Calculated properties

AuSrP(100) surface [I4$_{1}$md], film 6.4 angstroms in thickness; r²SCAN+D3(BJ) (remark: doubtful); mean density of states in a window of roughly ±0.2 eV centred on E$_{F}$: 0.387 states/eV per atom
In$_{3}$AuSr$_{2}$(010) surface [Cm], film 7.3 angstroms in thickness; DFT (PBEsol); mean density of states in a window of roughly ±0.2 eV centred on E$_{F}$: 0.687 states/eV per atom
La3InGe [Fmmm]; DFT (LDA); mean density of states in a window of roughly ±0.2 eV centred on E$_{F}$: 0.838 states/eV per atom
TiGe, (001) thin film, slab thickness of about 9 Å; WC; mean density of states in a window of roughly ±0.2 eV centred on E$_{F}$: 0.489 states/eV per atom
MnPdTe2 [R3m], sheet, 1 layer; PBEsol+SOC; mean density of states in a window of roughly ±0.2 eV centred on E$_{F}$: 0.523 states/eV per atom; maximum local spin moment: 3.646 μB; magnitude of the largest atomic orbital magnetic moment: 0.023 μB
Fe, (0001) film, about 8 Å thick, with In for the outermost Fe; hybrid DFT (HSE06); mean density of states in a window of roughly ±0.2 eV centred on E$_{F}$: 0.323 states/eV per atom; degree of spin polarisation around E$_{F}$: -25.08 %; maximum local spin moment: 2.853 μB
PdCoTiZr [P4mm]; WC; mean density of states in a window of roughly ±0.2 eV centred on E$_{F}$: 0.882 states/eV per atom; average electron speed at the Fermi level: 2.850 10⁵ m/s
HfTiV2O8 [Cmmm], (100) surface, 9.7 Å film; BEEF-vdW; mean density of states in a window of roughly ±0.2 eV centred on E$_{F}$: 0.179 states/eV per atom; degree of spin polarisation around E$_{F}$: 99.73 %; maximum local spin moment: 1.106 μB
FeCu2Al4 [R-3m], (10-11) surface, 10.5 Å film; DFT (r2SCAN); mean density of states in a window of roughly ±0.2 eV centred on E$_{F}$: 0.389 states/eV per atom
Au$_{4}$Y$_{2}$Mg$_{3}$(10-10) surface [P-3m1], film 8.2 angstroms in thickness; r²SCAN+D3(BJ) (remark: doubtful: the cells may differ in a second way, such as a distortion that only some of them made, so their differences needn't come from the stated change); mean density of states in a window of roughly ±0.2 eV centred on E$_{F}$: 0.533 states/eV per atom
AgRhTi$_{4}$, (110) thin film, ~8 Å thick, outermost Rh replaced by Cu; hybrid DFT (HSE06); mean density of states in a window of roughly ±0.2 eV centred on E$_{F}$: 0.432 states/eV per atom; degree of spin polarisation around E$_{F}$: -4.37 %; maximum local spin moment: 1.205 μB
ZnIrZr$_{2}$ [P2$_{1}$/m]; WC; mean density of states in a window of roughly ±0.2 eV centred on E$_{F}$: 0.522 states/eV per atom